Simulation summary

a shorted capacitor of wurtzite Al0.67Sc0.33N (0001) between Pt(111) electrodes, 8 cation planes thick, ordered alloy with zigzag chains of the rarer cation, fcc Pt strained to fit the film, abrupt single-domain model, with Nb in place of the metal of the electrode's first plane at its top interface, polarized toward the top interface, at the interface that the polarization points toward | r2SCAN+rVV10 (remark: not checked against measurements; an electrode reconstructed) | vertical distance between the outermost film cations and the electrode's surface plane 2.71 Å | buckling of the first electrode layer 0.29 Å | areal charge density σ of the nearer electrode half from Bader analysis -1.76 e/nm² | average net charge on the film's outermost nitrogen atoms from Bader analysis -2.23 e | signed distance from the film's outermost cation plane to its outermost nitrogen atom (outward positive) -0.49 Å